First-principles data

| crystal | space group | theory | result | measured |
|---|---|---|---|---|
| K<sub>2</sub>ZrOsO<sub>6</sub> | Fm-3m | HSE06 | size of the largest magnetic moment inside any osmium atomic sphere 0.86 Bohr magnetons | - |
| Sr<sub>3</sub>SnN | P6<sub>3</sub>/mmc | HSE06 | size of the largest magnetic moment inside any tin atomic sphere 0.36 Bohr magnetons | - |
| CsNaV<sub>2</sub>Cl<sub>8</sub> | R-3 | HSE06 | size of the largest magnetic moment inside any vanadium atomic sphere 1.66 Bohr magnetons | - |
| Sr<sub>2</sub>YZrO<sub>6</sub> | P2<sub>1</sub>/c | HSE06 | size of the largest magnetic moment inside any oxygen atomic sphere 0.25 Bohr magnetons | - |
| Tl<sub>2</sub>MgCoF<sub>6</sub> | Fm-3m | HSE06 | size of the largest magnetic moment inside any cobalt atomic sphere 2.69 Bohr magnetons | - |
| FrWCl<sub>6</sub> | C2/c | HSE06 | size of the largest magnetic moment inside any tungsten atomic sphere 0.60 Bohr magnetons | - |
| Zn2MnSiO4(OH)2 | P21/c | HSE06 | size of the largest magnetic moment inside any manganese atomic sphere 4.28 Bohr magnetons | - |
| Sr3Sn2VO9 | C2/m | HSE06 | size of the largest magnetic moment inside any vanadium atomic sphere 0.78 Bohr magnetons | - |
| MgNiMoO(PO<sub>4</sub>)<sub>2</sub> | Pnma | HSE06 | size of the largest magnetic moment inside any nickel atomic sphere 1.72 Bohr magnetons; size of the largest magnetic moment inside any molybdenum atomic sphere 0.99 Bohr magnetons | - |
| K<sub>2</sub>U(PO<sub>4</sub>)<sub>2</sub> | P-3 | HSE06 | size of the largest magnetic moment inside any uranium atomic sphere 1.71 Bohr magnetons | - |
| RbNa<sub>4</sub>Cu<sub>3</sub>F<sub>12</sub> | Im-3 | HSE06 | size of the largest magnetic moment inside any copper atomic sphere 0.61 Bohr magnetons | - |
| InTiF<sub>4</sub> | C2/c | HSE06 | size of the largest magnetic moment inside any titanium atomic sphere 0.72 Bohr magnetons | - |
| Fr<sub>2</sub>Rh<sub>3</sub>S<sub>4</sub> | Fmmm | HSE06 | size of the largest magnetic moment inside any rhodium atomic sphere 0.74 Bohr magnetons; size of the largest magnetic moment inside any sulfur atomic sphere 0.12 Bohr magnetons | - |
| Mg30NiAlO32 | P4/mmm | HSE06 | size of the largest magnetic moment inside any nickel atomic sphere 0.94 Bohr magnetons | - |
| NiSO<sub>4</sub> | Pmn2<sub>1</sub> | HSE06 | size of the largest magnetic moment inside any nickel atomic sphere 1.75 Bohr magnetons | NiSO4 (CrVO4 type, Cmcm): ordered moment = 2.1 μB (for Ni, neutron diffraction) |
| TlAlVF<sub>6</sub> | Imma | HSE06 | size of the largest magnetic moment inside any vanadium atomic sphere 2.27 Bohr magnetons | - |